Simulation summary

Calculations on cubic SbNa3 (Fm-3m) with PBE+SOC yield a calculated smallest valence-to-conduction band gap at the same k-point of 0.344 eV. Experiment gives SbNa3 (α, P63/mmc) a band gap of 1.1 eV.

Calculations on NaTlO (P6_3mc, no. 186) (+1% biaxial strain in the (0001) plane) with r2SCAN yield an effective mass of electrons of 0.29 m_0.

With r2SCAN, we obtain for ScAlAs2 (P4/mmm) (remark: doubtful: it includes the strain energy of another functional's geometry) an E_f of -0.9 eV/atom.

Calculations on V3Nb3CN5 (Cm, no. 8) with PET-OMAD-S (machine-learned potential) yield an E_f of -1.1 eV/atom.

With SevenNet-0 (machine-learned potential), we obtain for LaGdCu2O4 (C2/m, no. 12) a frequency of the lowest Γ-point optical mode (negative values denote imaginary frequencies) of 70.01 1/cm.

Calculations on Pb2CoF6 (Cmce, no. 64) with PBE+U yield a net magnetization of 0.3 μB per atom.

With PBEsol, we obtain for Ta3WMo4N4 (P4mm, no. 99) (+1.5% biaxial strain in the (001) plane, other dimensions held) (remark: doubtful) a strain-induced change in total energy of 13.02 meV/atom.

Calculations on GaAlAsSb (P3m1) (+1% biaxial strain in the (0001) plane) with SCAN yield a hole effective mass (harmonic mean over directions) of 0.149 m_0.

Calculations on Cu3In2GaSe6 (P-4m2, no. 115) (-1% biaxial strain in the (001) plane) with PBEsol yield a strain perpendicular to the (001) plane of 1.282 %.

Calculations on V3Mo3C4 (Amm2, no. 38) with PBE yield a net magnetization of 0.0 μB per atom.

Calculations on Ga3Al3As5Sb (Cm) (+2% biaxial strain in the (001) plane) with GFN1-xTB (tight binding) yield a volume per atom of 24 A^3/atom.

With PBEsol, we obtain for InGaAl2O6 (R3, no. 146) (+1.5% uniaxial strain along [11-20]) a calculated energy band gap of 3.0 eV.